Computed values

We ran DFT-r2SCAN on HfTi4N in C2/c, No. 15 and found that its V/N is 15.8 Å³ per atom.
We ran RPBE on the (112) surface of Ba2In7Ge in P-4m2 and found that its RPBE-calculated nitrogen adsorption energy ΔE_N* is 0.35 eV.
We ran DFT-r2SCAN on V3Co in Pm-3n and found that its V/N is 12.3 Å³ per atom.
We ran DFT-r2SCAN on the Ti2V2Ru (105) surface in I4/mmm, No. 139 and found that its electron work function is 4.53 eV.
We ran QSGW on As2Se3 in P21/c and found that its theoretical Eg is 2.08 eV. As measured, As2Se3 (P21/c) has a band gap of 2.1 eV (crystalline).
We ran DFT-r2SCAN on KNdGeS4 in P21, No. 4 and found that its modulus of rigidity is 14 GPa and its elastic modulus is 35 GPa.
When HoMoB4 in Pbam, No. 55 is calculated with r2SCAN+rVV10, the formation energy is -0.72 eV atom⁻¹.
We ran DFT-r2SCAN on the NiAs-type aluminum phosphide (11-20) surface and found that its electron work function is 5.75 eV.
We ran band alignment in G0W0 (on r2SCAN's bands) on the ordered Ba0.75Sr0.25TiO3 (310) surface in I4mm, No. 107 (remark: a learned potential puts a cut that couldn't be used 0.13 J/m² lower) and found that its G₀W₀ ionisation potential (IP) is 6.63 eV and its EA (G0W0, most stable surface) is 3.08 eV.
We ran DFT-HSE06 on ZnV2O6 in C2/m and found that its formation energy is -2.21 eV atom⁻¹.
We ran DFT-HSE06 on K3Au3Sb2 in R-3m, No. 166 and found that its theoretical Eg is 1.40 eV.
When a dilute Pd solute in Ta4Nb2C5 in C2/m is calculated with DFT-r2SCAN, the solution enthalpy ΔH_sol of palladium is 2.45 eV, the solution enthalpy ΔH_sol of Pd at the solid solubility limit is 2.77 eV and the volume change per Pd solute atom is 3.9 Å^3.